First-principles data

Within r²SCAN+rVV10, an O atom (in a molecule with no bond to the surface; bonded to H and C; donating an H bond to O) of intact adsorbed HCOOH on OH-terminated α-cristobalite SiO₂(101) bearing 4.9 single Si–OH groups per square nanometer (0.61 nm⁻² coverage) is found to have a bond length O-H of 1.00 Å, a bond length O-C of 1.30 Å, a hydrogen-bond length from H to its acceptor (donated to O) of 1.63 Å and a height above the adsorbate-free surface's top heavy atom of 1.6 Å.